At the r2SCAN+rVV10 level, the reaction Ru(chd)(CO)2* + H2 → Ru(chd)(CO)(H2)* + CO on TiN(111), with a full layer of O in the places of the next N, and H on one O in three, carrying the product of Ru(chd)(CO)3 → Ru(chd)(CO)2* + CO (0.93 nm² periodic slab model) (remark: the saddle may be that of another motion) shows a partial charge of the reacting Ru atom at the transition state from Bader analysis of 0.63 e and a partial charge of the reacting C atom at the transition state from Bader analysis of 1.19 e.

At the transition-state theory on r2SCAN+rVV10 level, the reaction Ru(tmm)(CO)3 → Ru(tmm)(CO)2* + CO* (Ru(tmm)(CO)3 = tricarbonyl(trimethylenemethane)ruthenium) at a full inhibitor layer of butanethiol (bound by BuSH → C4H9S* + ½ H2; 6.1 per nm²), less one molecule per cell, on clean copper (111) surface (1.48 nm² slab cell, gas phase at 10 Pa) (remark: not checked against measurements; from a constrained structure, not a true saddle; the inhibitors move aside, over an unknown barrier; with estimated vibrations) shows a log10(ν / s⁻¹) of the reaction out of the adsorbed state at 250 °C of 12.6 and a log10 of the rate constant from the adsorbed state in s⁻¹ at 250 °C of -11.2.

According to transition-state theory on r2SCAN+rVV10, the reaction HfCl4 → HfCl3* + Cl* at a full inhibitor layer of 1,2,4-triazole (bound by triazole + OH* → C2H2N3* + H2O; 4.2 per nm²) on non-crystalline HfO2 with 6.7 surface OH groups per square nanometer (1.19 nm² slab cell, gas phase at 10 Pa) (remark: not checked against measurements; one patch of a glass that a learned potential made; the product can fall back, so it assumes a further step that takes 1 s; with estimated vibrations) has a log10(net TOF / s⁻¹) at 150 °C, without competing reactions of -14.7, a log10(net TOF / s⁻¹) at 250 °C, without competing reactions of -12.4 and a log10(net TOF / s⁻¹) at 350 °C, without competing reactions of -12.5.

According to rev-vdW-DF2//r2SCAN+rVV10, the reaction Ru(tmm)(CO)3 → Ru(tmm)(CO)2* + CO* (Ru(tmm)(CO)3 = tricarbonyl(trimethylenemethane)ruthenium) at a full inhibitor layer of (3-aminopropyl)triethoxysilane (bound by APTES → SiC9H22NO3* + ½ H2; 1.3 per nm²) on clean ruthenium (0001) surface (1.57 nm² periodic slab model) (remark: not checked against measurements; the inhibitors move aside, over an unknown barrier) has an energy change of reaction from isolated reactants to adsorbed products of -2.84 eV.

At the HSE06-D3(BJ)//r2SCAN+rVV10 level, the reaction O-[C3H9Si]* + Ni(dmap)2 → O-Ni(dmap)* + [C3H9Si]dmap (Ni(dmap)2 = bis(1-dimethylamino-2-propoxo)nickel) at a full inhibitor layer of (dimethylamino)trimethylsilane (bound by SiMe3(NMe2) + H* → SiC3H9* + C2H7N; 0.7 per nm²) on methylated amorphous SiO2 with 2.8 Si-CH3/nm² and 1.4 OH/nm² (model of SiOCH) (1.45 nm² periodic slab model) (remark: not checked against measurements; an unconfirmed saddle; one patch of a glass that a learned potential made; the slab may have a lower form) shows an E_TS − E(separated reactants) of 1.32 eV and an activation barrier relative to the adsorbed state of 2.30 eV.

At the transition-state theory on rev-vdW-DF2//r2SCAN+rVV10 level, the reaction SiH3(NiPr2) → SiH2(NiPr2)* + H* (SiH3(NiPr2) = (diisopropylamino)silane) at a full inhibitor layer of aniline (bound by aniline → C6H6N* + ½ H2; 2.7 per nm²), less one molecule per cell, on clean tungsten (110) surface (1.48 nm² slab cell, gas phase at 10 Pa) (remark: not checked against measurements; assumes that the H is carried off; with estimated vibrations) shows a log10(net TOF / s⁻¹) at 150 °C, without competing reactions of 4.3, a log10(net TOF / s⁻¹) at 250 °C, without competing reactions of 4.3 and a log10(net TOF / s⁻¹) at 350 °C, without competing reactions of 4.3.